clean Pt(111), surface Pt atom (bonded to H and 9 Pt, and to Si of the adsorbate; 0.1 Å above the adsorbate-free surface's top heavy atom; one of 3 alike) beside reacted Si2H6 (split into 2 × SiH (on Pt) and 4 × H (on Pt)), coverage 0.94 per nm² / PBEsol ΔSCF on r²SCAN+rVV10 geometries (remark: its lab check passed, but had no case like this; other products may be lower) / Pt 4f7/2 binding energy (referenced to the Fermi level, calibrated to one measured line) 71.58 eV / ΔE<sub>B</sub>(Pt 4f7/2) relative to the substrate line 0.52 eV